Calculated properties

* Fe2Co2Al7 (C2/m): PBEsol+SOC density of states within about 0.4 eV of the Fermi level 0.607 states/eV per atom, largest spin moment on one atom 0.932 μB, largest orbital moment on one atom, in size 0.029 μB
* Ti2ZrMoTe8, neutral Ti vacancy in a sheet, 24-atom supercell: PBEsol (remark: not the ground state) density of states within about 0.4 eV of the Fermi level 0.653 states/eV per atom, largest spin moment on one atom 0.000 μB
* VFe2PdPt5 (Fmm2): PBEsol (remark: doubtful) energy of formation -0.33 eV/atom
* HfZr2SnS8 (P3m1), Cl substituting for S (site 1 of 8), 1-in-24 replacement: HSE06+D3(BJ) (remark: doubtful: it includes the strain energy of another functional's geometry) substitution energy 0.33 eV
* CoNiSi2(010) slab (Pmc21), film thickness 5.8 Å: r2SCAN work function 4.30 eV
* Mg3La3Ir2Au (P31m), neutral Mg interstitial, 27-atom cell: vdW-DF3-opt2 density of states within about 0.4 eV of the Fermi level 0.624 states/eV per atom
* TaMo2 (P-3m1), Re substituting for Mo (next to 2 Mo and 6 Ta), 1 in 24: HSE06 density of states within about 0.4 eV of the Fermi level 0.429 states/eV per atom
* MoVSe4 (Pmma), Cl substituting for Se (next to 1 Mo and 2 V), 12.5% Cl substitution: GAM density of states within about 0.4 eV of the Fermi level 0.359 states/eV per atom, spin polarisation near the Fermi level -13.67 %, net spin moment of the cell 0.685 μB, largest spin moment on one atom 0.736 μB
* Sr4PbSe5(100) slab (I4/m), film thickness 9.8 Å: r2SCAN electron affinity 2.04 eV
* ScCuZnAl (F-43m), neutral Sc-on-Zn antisite, 32-atom cell: MS-B86bl density of states within about 0.4 eV of the Fermi level 0.381 states/eV per atom
* CuHfNS(11-20) slab (R-3m), film thickness 3.6 Å: PBEsol surface energy 1.17 J/m2
* SnSb2Te4 (R-3m), Pt substituting for Sb, 25% Pt substitution: r2SCAN+rVV10 lattice constant a 4.242 Å, lattice constant c 40.86 Å, mean distance from the doped site to its 6 nearest neighbours 2.775 Å, change in volume per atom -7.001 %
* Nb6Mn5Ru (Immm): PBEsol+SOC density of states within about 0.4 eV of the Fermi level 0.666 states/eV per atom
* CdZn2Se2Te(11-20) slab (P3m1), film thickness 8.4 Å: r2SCAN surface energy 0.31 J/m2
* NbVCo2 (P4/mmm): HSE06 calculated band gap 0.00 eV
* MoSeTe (Pnnm), two-dimensional (2D) nanosheet, 1-layer: LDA ionization energy 5.36 eV